First-principles data

Ga<sub>4</sub>NP<sub>2</sub>As (space group Pm, No. 6) by DFT (LDA) (remark: doubtful: it includes the strain energy of another functional's geometry) → E<sub>form</sub> -0.3 eV atom⁻¹
MnPt2Li (space group Fm-3m) by DFT (PBEsol) (remark: not the ground state) → E<sub>form</sub> -0.4 eV atom⁻¹
TiW<sub>3</sub>Co<sub>8</sub> (space group P3m1, No. 156) by DFT (r2SCAN) (remark: doubtful: it includes the strain energy of another functional's geometry) → E<sub>form</sub> 0.0 eV atom⁻¹
CoPt<sub>3</sub> (space group P4/nmm, No. 129) by hybrid DFT (HSE06) (remark: doubtful: it relaxed to a cell whose proportions differ from the given one's by over 8%) → E<sub>form</sub> -0.1 eV atom⁻¹
VMoS2Te2 (space group R3m) by r2SCAN+D3(BJ) → E<sub>form</sub> -0.7 eV atom⁻¹
V<sub>7</sub>Ir (space group I4/mmm, No. 139) by hybrid DFT (HSE06) → E<sub>form</sub> -0.4 eV atom⁻¹
YTaN2O (space group Pmc21) by r2SCAN+rVV10 (remark: doubtful: it includes the strain energy of another functional's geometry) → E<sub>form</sub> -2.3 eV atom⁻¹
Cd<sub>3</sub>HgSeS<sub>3</sub> (space group P1, No. 1) by hybrid DFT (HSE06) → E<sub>form</sub> -0.6 eV atom⁻¹
CBrN (space group Pmmn, No. 59) by PET-MAD-S 1.6+D3(BJ) (machine-learned potential) → E<sub>form</sub> 0.4 eV atom⁻¹ [expt.: formation enthalpy = 33.58 kcal/mol (298 K)]
Sr3In2Ge4 (space group C2/m) by PET-OMAD-S (machine-learned potential) → E<sub>form</sub> -0.5 eV atom⁻¹
Ti<sub>5</sub>CrN<sub>6</sub> (space group C2/m, No. 12) by hybrid DFT (HSE06) (remark: not the ground state; doubtful) → E<sub>form</sub> -1.6 eV atom⁻¹
Zr<sub>6</sub>SiP<sub>2</sub> (space group P-62m, No. 189) by hybrid DFT (HSE06) → E<sub>form</sub> -1.1 eV atom⁻¹
CoInSn (space group F-43m) by DFT (r2SCAN) → E<sub>form</sub> 0.1 eV atom⁻¹
HfMnRhCo (space group F-43m, No. 216) by DFT (PBEsol) → E<sub>form</sub> -0.4 eV atom⁻¹
Fe<sub>3</sub>PdNi<sub>12</sub> (space group P4/mmm, No. 123) by hybrid DFT (HSE06) → E<sub>form</sub> -0.2 eV atom⁻¹
LuNi2 Laves phase (space group Fd-3m) by DFT (PBEsol) → E<sub>form</sub> -0.5 eV atom⁻¹
C<sub>6</sub>H<sub>6</sub>Se<sub>6</sub> (space group P2<sub>1</sub>/c, No. 14) by r2SCAN+D3(BJ) → E<sub>form</sub> 0.2 eV atom⁻¹
Cd4Be3S6Se (space group R3m) by MS1 (remark: doubtful: it includes the strain energy of another functional's geometry) → E<sub>form</sub> -0.7 eV atom⁻¹
HfTi<sub>2</sub>Al<sub>2</sub>N<sub>5</sub> (space group R-3m, No. 166) by DFT (PBEsol) → E<sub>form</sub> -1.6 eV atom⁻¹
Lu<sub>2</sub>O (space group P-3m1, No. 164) by DFT (LDA) (remark: doubtful: it includes the strain energy of another functional's geometry) → E<sub>form</sub> -2.0 eV atom⁻¹
Ta<sub>6</sub>CuC<sub>3</sub>S<sub>6</sub> (space group C2/m, No. 12) by MS0 (remark: doubtful: it includes the strain energy of another functional's geometry) → E<sub>form</sub> -0.8 eV atom⁻¹
Sc2In2Sb3F3 (space group C2) by PET-MAD-S 1.6+D3(BJ) (machine-learned potential) → E<sub>form</sub> -1.7 eV atom⁻¹
CaBiSe<sub>2</sub>F (space group P4/nmm, No. 129) by DFT (r2SCAN) → E<sub>form</sub> -1.9 eV atom⁻¹
Sc<sub>2</sub>SeO<sub>5</sub> (space group Aem2, No. 39) by DFT (PBEsol) (remark: doubtful: it includes the strain energy of another functional's geometry) → E<sub>form</sub> -2.5 eV atom⁻¹